Relaxed structures from a DFT study of these cases:
- bulk wurtzite Al0.67Sc0.33N; ordered alloy with zigzag chains of the rarer cation, stress-free
- bulk fcc Pt; stress-free
- a shorted capacitor of wurtzite Al0.67Sc0.33N (0001) between Pt(111) electrodes; 8 cation planes thick, ordered alloy with zigzag chains of the rarer cation, fcc Pt strained to fit the film, abrupt single-domain model

They can include metastable forms, forms that only their symmetry keeps from distorting, and reference structures, such as a clean host or a free molecule. Many lattices were held, and may come from another functional. Learned potentials proposed many of the starting structures, and made any amorphous part.

A periodic stack of film and electrode (16 Al, 24 N, 4 Nb, 16 Pt and 8 Sc atoms), relaxed in r2SCAN+rVV10 with its third lattice vector free:
68
Lattice="5.6364 0 0 -2.8182 4.9051 0 -2.2876 0.7813 31.7526" pbc="T T T"
Al 2.817 1.671 0.017
Al -0.001 3.236 0.019
N 2.892 1.781 1.9
N 0.073 3.126 1.9
N 2.664 4.907 2.018
Sc -0.898 4.907 2.387
Al -0.959 1.669 2.469
Al 1.86 3.238 2.469
N -1.033 1.775 4.356
N 1.785 3.133 4.356
N -0.809 4.907 4.558
Al 2.823 1.686 4.946
Al 0.005 3.223 4.946
Sc -2.895 4.907 4.875
N 2.901 1.787 6.83
N 0.083 3.124 6.83
N -2.97 4.908 7.038
Sc -0.877 4.908 7.33
Al -0.96 1.686 7.43
Al 1.858 3.225 7.43
N -1.035 1.787 9.309
N 1.783 3.127 9.309
N -0.801 4.909 9.506
Sc -2.892 4.909 9.811
Al 2.825 1.687 9.904
Al 0.007 3.227 9.904
N 2.903 1.79 11.782
N 0.085 3.125 11.782
N -2.97 4.91 11.998
Sc -0.869 4.91 12.28
Al -0.961 1.694 12.386
Al 1.857 3.221 12.386
N -1.041 1.803 14.267
N 1.777 3.114 14.268
N -0.784 4.911 14.451
Sc -2.887 4.912 14.714
Al 2.825 1.684 14.872
Al 0.006 3.233 14.873
N 2.892 1.801 16.77
N 0.074 3.118 16.771
N -3.017 4.912 16.837
Al -0.958 1.657 17.34
Al 1.862 3.264 17.323
Sc -0.933 4.913 17.316
Nb -3.672 4.92 19.937
Nb -2.318 2.425 19.994
Nb 0.485 2.481 19.984
Nb -0.894 4.902 20.224
Pt 1.913 3.28 22.193
Pt 0.479 0.838 22.258
Pt 3.346 0.827 22.273
Pt -0.917 3.241 22.276
Pt 0.498 2.442 24.593
Pt -2.334 2.452 24.593
Pt -3.726 4.89 24.588
Pt -0.92 4.889 24.577
Pt 1.85 1.593 26.824
Pt -0.899 1.677 26.844
Pt 0.545 4.027 26.824
Pt -2.32 4.083 26.887
Pt 3.303 0.785 28.863
Pt 1.99 3.104 29.176
Pt -0.825 3.366 29.181
Pt 0.316 0.763 29.266
N 2.274 2.631 31.194
N -0.544 3.84 31.197
N -0.193 0.783 31.384
Sc 3.291 0.783 31.524

A periodic stack of film and electrode (16 Al, 24 N, 4 Nb, 16 Pt and 8 Sc atoms), relaxed in r2SCAN+rVV10 with its third lattice vector free:
68
Lattice="5.6364 0 0 -2.8182 4.9051 0 2.7488 1.0157 31.5514" pbc="T T T"
N 3.011 1.861 1.774
N 0.187 3.095 1.773
N 2.727 4.931 2.098
Sc -0.785 4.931 2.297
Al 4.756 1.719 2.477
Al 1.937 3.238 2.471
N 4.672 1.824 4.329
N 1.853 3.129 4.325
N -0.702 4.929 4.443
Sc 2.839 4.929 4.82
Al 2.898 1.694 4.948
Al 0.08 3.261 4.949
N 2.965 1.795 6.816
N 0.148 3.156 6.817
N 2.744 4.928 6.964
Al 4.751 1.698 7.428
Al 1.933 3.253 7.429
Sc -0.818 4.928 7.385
N 4.675 1.799 9.302
N 1.857 3.15 9.302
N -0.736 4.927 9.511
Al 2.897 1.709 9.934
Al 0.08 3.239 9.933
Sc 2.809 4.927 9.883
N 2.977 1.811 11.804
N 0.16 3.138 11.804
N 2.734 4.926 12.005
Sc -0.801 4.926 12.345
Al 4.749 1.707 12.442
Al 1.931 3.24 12.446
N 4.675 1.808 14.312
N 1.859 3.141 14.318
N -0.718 4.926 14.457
Sc 2.834 4.931 14.843
Al 2.897 1.69 14.937
Al 0.075 3.256 14.935
N 2.962 1.786 16.813
N 0.144 3.158 16.811
N 2.727 4.935 16.959
Al 1.937 3.258 17.425
Al 4.745 1.699 17.459
Sc -0.821 4.92 17.485
Pt 4.525 2.68 19.813
Pt 3.12 5.163 19.846
Pt 1.723 2.705 19.851
Pt 0.324 5.146 19.916
Pt 5.939 1.855 22.149
Pt 4.532 4.313 22.143
Pt 3.129 1.866 22.171
Pt 1.731 4.3 22.176
Pt 4.549 1.028 24.43
Pt 7.36 1.034 24.418
Pt 3.149 3.485 24.419
Pt 5.949 3.486 24.399
Pt 1.729 2.668 26.72
Pt 4.57 2.664 26.744
Pt 0.324 5.148 26.746
Pt 3.137 5.106 26.754
Nb 7.337 1.02 28.933
Nb 3.168 3.45 28.927
Nb 5.956 3.558 28.924
Nb 4.575 1.037 28.991
N 1.717 2.804 30.652
N 4.537 4.196 30.693
N 4.768 1.048 31.285
Sc 8.353 1.048 31.516
Al 5.588 2.709 31.48
Al 2.77 4.292 31.478
